{"formula": "amorphous SiO2 with a methylated surface, used as a model of SiOCH, having 2.8 Si-CH3 and 1.4 OH per square nanometer", "case": "reaction O-[C3H9Si]* + NiCp2 → O-Ni(C5H5)* + [C3H9Si]C5H5 (NiCp2 = bis(cyclopentadienyl)nickel) at a full inhibitor layer of (dimethylamino)trimethylsilane (bound by SiMe3(NMe2) + H* → SiC3H9* + C2H7N; 0.7 per nm²), 1.45 nm² cell, gas at 10 Pa", "xc": "transition-state theory on HSE06-D3(BJ)//r²SCAN+rVV10", "remark": "not checked against measurements; an unconfirmed saddle; its electronic state is in doubt; one patch of a glass that a learned potential made; the slab may have a lower form; with estimated vibrations", "log10 of the first-order rate constant for reaction of the adsorbed species, in s⁻¹, at 250 °C": -16.0}
{"formula": "pristine TiN(100)", "case": "reaction Ru(EtCp)(NC4H4) → Ru(NC4H4)* + EtCp* (Ru(EtCp)(NC4H4) = (ethylcyclopentadienyl)(pyrrolyl)ruthenium), 1.16 nm² cell, gas at 10 Pa", "xc": "transition-state theory on r²SCAN+rVV10", "remark": "this method missed its lab check on sticking probabilities; a lower, reacted state exists; crowded by its periodic images; with estimated vibrations", "log10(A / s⁻¹) for the reaction from the adsorbed state at 250 °C": 13.4, "log10 of the first-order rate constant for reaction of the adsorbed species, in s⁻¹, at 250 °C": -1.7}
{"formula": "Ru (0001), bare", "case": "reaction C7H18NSi* + H2O → SiMe3(NEt2) + OH* at a full inhibitor layer of (diethylamino)trimethylsilane (bound by SiMe3(NEt2) → SiC7H18N* + ½ H2; 1.9 per nm²), 1.57 nm² cell", "xc": "rev-vdW-DF2//r²SCAN+rVV10", "remark": "r2SCAN+rVV10 missed its lab check on layers' densities and losses", "transition-state energy relative to the separated reactants [eV]": 0.69, "ΔE_rxn (separated reactants → adsorbed products) [eV]": -0.41}
{"formula": "W (110), bare", "case": "bis(ethylcyclopentadienyl)ruthenium adsorbed on a full inhibitor layer of butanethiol (bound by BuSH → C4H9S* + ½ H2; 6.1 per nm²), less one molecule per cell,, 1.48 nm² cell", "xc": "r²SCAN+rVV10", "remark": "the reference layer relaxed to a lower form", "closest-contact distance r_min from adsorbate H to inhibitor H [Å]": 2.33, "precursor Ru height above the top non-hydrogen atom of the undisturbed layer [Å]": 3.3, "net Bader charge of the adsorbed molecule [e]": 0.00}